First-principles data

* NiPtCo (space group P3m1, #156): DFT (PBE) DOS within ~0.4 eV of EF 1.211 states/eV per atom, spin polarisation near the Fermi level -66.95 %, largest atomic spin magnetic moment 1.895 Bohr magnetons